First-principles data

PW91 predicts that monoclinic NiTi<sub>2</sub>S<sub>2</sub>Se<sub>2</sub> [#12] (remark: doubtful: it includes the strain energy of another functional's geometry) has a formation energy from the elements of -1.05 eV atom⁻¹.
PET-OMAD-S (machine-learned potential) gives tetragonal ordered Sn<sub>0.1</sub>Si<sub>0.4</sub>Ge<sub>0.5</sub> [#119] a formation energy from the elements of 0.04 eV atom⁻¹.
PBEsol gives ZrVC2 [P4/mmm] a formation energy from the elements of -0.51 eV atom⁻¹.
r2SCAN predicts that EuCuO2 [R-3m] (remark: doubtful: it includes the strain energy of another functional's geometry) has a formation energy from the elements of -2.23 eV atom⁻¹.
PBE+SOC predicts that Sn7Ge3C2 [P3m1] (remark: doubtful: it includes the strain energy of another functional's geometry) has a formation energy from the elements of 0.51 eV atom⁻¹.
MACE-MPA-0 (machine-learned potential) predicts that tetragonal La<sub>2</sub>Ba<sub>2</sub>CuO<sub>6</sub> [#139] has a formation energy from the elements of -2.63 eV atom⁻¹.
PBEsol predicts that orthorhombic LaVN<sub>2</sub>Br<sub>2</sub> [#25] (remark: doubtful: it includes the strain energy of another functional's geometry) has a formation energy from the elements of -1.16 eV atom⁻¹.
PET-OMAD-S (machine-learned potential) gives Ta2W2Ge3Si5 [Pm] a formation energy from the elements of -0.32 eV atom⁻¹.
PBEsol gives Sn2GeSeTe2 [P-3m1] a formation energy from the elements of -0.27 eV atom⁻¹.
PBE gives cubic MgEr<sub>4</sub>Ni [#216] a formation energy from the elements of -0.22 eV atom⁻¹.
LDA predicts that tetragonal RuNiGa<sub>2</sub> [#123] has a formation energy from the elements of -0.40 eV atom⁻¹.
PBE predicts that Zn6SeS2Te3 [P31m] has a formation energy from the elements of -0.56 eV atom⁻¹.